Calculated properties

We ran optB86b-vdW on tetragonal ordered Sn₀.₆₂₅Ge₀.₃₇₅O (P4mm, No. 99) (P4mm ordering, 33% unlike pairs) (remark: doubtful: it includes the strain energy of another functional's geometry) and found that its energy relative to the Cm ordering is 0.821 meV per atom.

We ran PBE+D3(BJ) on hexagonal Al₂B₂N₃P (P-6m2, No. 187) (remark: without LO-TO splitting) and found that its top zone-centre optical mode is 1166 cm⁻¹.

We ran MACE-MPA-0 (machine-learned potential) on YTi2Sn2Sb (P4mm) (at 2 GPa) and found that its atomic volume is 23.8 Å^3/atom.

When alpha-WO₃ (P4/ncc, No. 130) is calculated with HSE06@PBE, the computed band-gap energy is 2.39 eV. In experiments on WO3 (P21/c), the band gap is 2.6 eV (n-type).

When Pb2SSe (P4/mmm) is calculated with SevenNet-0 (machine-learned potential), the total energy with respect to the Pmm2 structure is 0.32 meV per atom.

When tetragonal InLaSrO₄ (I4mm, No. 107) is calculated with MACE-MPA-0 (machine-learned potential), the atomic volume is 15.6 Å^3/atom.

When Mg2GeSiN4 (Pc) is calculated with DFT (PBEsol), the electron effective mass m* is 0.30 m0.

When monoclinic ordered CdS₀.₅Se₀.₅ (Pm, No. 6) ([100] axis strained uniaxially by -0.5%) is calculated with DFT (PBEsol), the first-shell Cd bond distance (max.) is 2.641 angstrom and the average strain perpendicular to the loading direction is 0.181 %.

When monoclinic InScY₂N₄ (P2/m, No. 10) (biaxially strained by -1.6% in the (001) plane) is calculated with DFT (PBE), the electron effective mass m* is 0.27 m0.

When tetragonal NbZrPb₂O₆ (P4mm, No. 99) is calculated with SevenNet-0 (machine-learned potential) (remark: without LO-TO splitting), the top zone-centre optical mode is 570 cm⁻¹.

We ran DFT (PBE) on cubic AgNi₂Ge (Fm-3m, No. 225) (constrained to the Ni₂ZnGe lattice) and found that its total magnetic moment per atom is 0.00 μ_B/atom.

When fluorite-type CoSi₂ (Fm-3m, No. 225) is calculated with DFT (PBEsol), the C44 is 93.17 GPa, the Hill-averaged Poisson ratio is 0.333, the isotropic aggregate VP is 7.568 km s⁻¹, the polycrystalline transverse sound velocity is 3.784 km s⁻¹ and the elastic-constant Debye temperature TD is 544.6 K. In the lab, it shows a C44 of 84 GPa (single crystal, 298 K, ultrasonic) and a Debye temperature of 520 K (calorimetric, low-temperature specific heat).